First-principles data

## Mg2Ag3SbO6 (P3112, #151)
r2SCAN meta-GGA results
shortest Sb–O distance: 1.99 angstrom
shortest Ag–O distance: 2.09 angstrom
shortest Mg–O distance: 2.09 angstrom

## HfMo2O8 (P-3m1)
r2SCAN+rVV10 results
shortest Mo–O distance: 1.70 angstrom
shortest Hf–O distance: 2.06 angstrom